Calculations on LiCa3Ni (space group Pnma) with r²SCAN yield a formation energy of 0.01 eV per atom.
With r²SCAN+rVV10, with independent particles, we obtain for Hg2LaTe (space group #63) a k_film(365 nm) of 2.48 and a film refractive index at 365 nm of 2.59.
With r²SCAN, we obtain for CuAg2SbSe4 (space group #82) a net magnetization of 0.00 μB/atom.
Calculations on h-lithium tetrahydridoborate with r²SCAN yield a formation energy of -0.34 eV per atom. Experimentally, LiBH4 (Pnma) has a formation enthalpy of -194 kJ/mol.
Calculations on SnCu2Pt5 (space group #123) with r²SCAN yield an average interband ε2 from 800 to 2500 nm of 32.5, a spectrally averaged (700–1350 nm) volume-normalised absorption of a small nanosphere in water of 4.5 μm² per μm³ and a spectrally averaged (400–700 nm) volume-normalised absorption of a small nanosphere in water of 13.8 μm² per μm³.
Calculations on La3Mg2TaO9 (space group P21/c) (temperature: 300) with Boltzmann equation in r²SCAN yield a κl,avg (300 K, phonon BTE, r2SCAN) of 2.76 W/(m K), an average phonon linewidth-to-frequency ratio at 300 K from the Boltzmann transport equation with r2SCAN of 2.82 % and an off-diagonal share of the lattice thermal conductivity at 300 K from r2SCAN Boltzmann transport of 25.00 %.
With r²SCAN, we obtain for In3Sr4 (space group #15) a net magnetization of 0.00 μB/atom.
Calculations on tungsten diarsenide (space group #12) with r²SCAN, from the optical spectrum yield an ωp,intra of 3.08 eV.
With r²SCAN+rVV10, we obtain for BiTiNbO6 (space group P1) a net magnetization of 0.00 μB/atom.
With r²SCAN+rVV10, we obtain for In5CuS8 (space group #5) (temperature: 300) a lattice thermal conductivity κL in the c direction at 300 K from the phonon BTE with the r2SCAN functional of 3.99 W/(m K).
Calculations on Mg3HgTe4 (space group P-43m) with AMSET without the carriers' screening of phonons (r²SCAN's bands fitted to HSE06's, with spin-orbit coupling) yield a μh (AMSET, 900 K) of 6 cm²/(V s), a maximum p-type power factor at 900 K from AMSET of 9.2 μW/(cm K²), a Seebeck coefficient calculated with AMSET at 900 K and a hole concentration of 10¹⁹ cm⁻³ of 479 uV/K, a figure of merit zT at 900 K and optimal hole doping, using an assumed value of κl of 0.59, an AMSET hole mobility along the second-best axis at 900 K of 6 cm²/(V s) and a 1/τ_POP (holes, pure crystal, 900 K) of 341.4 per ps.
With r²SCAN, we obtain for B-type lutetium sesquioxide a lattice thermal conductivity along the most conductive direction at 300 K (BTE, r2SCAN) of 6.14 W/(m K) and a κL(isotopically pure)/κL(natural) − 1 (r2SCAN, 300 K) of 0.02 %.
Calculations on InMgCuTe3 (space group #20) with r²SCAN yield a high-frequency dielectric constant ε∞ (r2SCAN) of 8.59.
Calculations on Cr2Ba2CsF11 (space group #139) with r²SCAN+U yield a volumetric mass density of 4.34 g/cm^3 and an energy above the convex hull of competing phases of -5 meV atom⁻¹.
Calculations on chalcopyrite silver gallium ditelluride with r²SCAN+rVV10 yield a lattice thermal conductivity along the a axis at 300 K from the Boltzmann transport equation with r2SCAN of 1.58 W/(m K), a κL along b at 300 K (r2SCAN, phonon BTE) of 1.58 W/(m K), a lattice thermal conductivity κL in the c direction at 300 K from the phonon BTE with the r2SCAN functional of 1.54 W/(m K), a phonon MFP at 50% of cumulative κL at 300 K from the Boltzmann transport equation with r2SCAN of 42.4 nm, an isotropic average of the lattice thermal conductivity tensor at 300 K without isotopic disorder (phonon Boltzmann equation, r2SCAN meta-GGA) of 1.58 W/(m K) and a 4-phonon to total scattering rate ratio for heat-carrying modes (phonon BTE, r2SCAN, 300 K) of 26.9 %. When AgGaTe2 (I-42d) is measured, the thermal conductivity is 1 W/(m K) (chalcopyrite, 300 K).
Calculations on Mn2NaGe2 (space group #139) with r²SCAN yield a compression modulus of 54 GPa.
Calculations on MoZrP (space group #129) with r²SCAN, harmonic yield a softest optical mode frequency at the Γ point (r2SCAN, negative for an unstable mode) of 66 cm^-1, a highest q = 0 phonon frequency from the analytic part of the r2SCAN dynamical matrix of 391 cm^-1, an ω_min at cell-doubling q-points (r2SCAN, negative if imaginary) of -28 cm^-1, a largest imaginary phonon frequency (r2SCAN, given as negative, 0 if none) of -28 cm^-1 and a r²SCAN maximum phonon frequency ω_max of 406 cm^-1.
With r²SCAN, we obtain for NiHf2 (space group #140) a rigidity modulus of 24 GPa and a modulus of elasticity of 68 GPa.
Calculations on Co9Ge4H2 (space group #42) with r²SCAN yield a volumetric mass density of 8.46 g/cm^3, an energy above the convex hull of competing phases of 192 meV atom⁻¹, a cohesive energy of the solid of 4.05 eV per atom and a DOS at EF of 0.46 per eV per atom.
With r²SCAN, we obtain for Nb2MgN3 (space group #193) a net magnetization of 0.00 μB/atom.
With r²SCAN, we obtain for Al3CuY2 (space group #8) an atomic volume of 20.3 A^3/atom.
With r²SCAN+rVV10, we obtain for cubic titanium(IV) carbide a volumetric mass density of 4.93 g/cm^3, an energy above the convex hull of competing phases of -54 meV atom⁻¹, a cohesive energy of the solid of 7.33 eV per atom and a DOS at EF of 0.12 per eV per atom. Experimentally, it has a density of 4.93 g/cm³ (cubic, 293 K) and a cohesive energy of 328 kcal/mol.
With r²SCAN, we obtain for Zr6P2N (space group #12) a rigidity modulus of 80 GPa and a modulus of elasticity of 204 GPa.
Calculations on Ga3Fe5 (space group #65) with r²SCAN, for the best-conducting or the mean polarisation (remark: above a zero of ε1 at 4.29 eV that is too damped to count) yield an Epl of the lowest plasmon mode (best-conducting or average polarization) of 17.44 eV.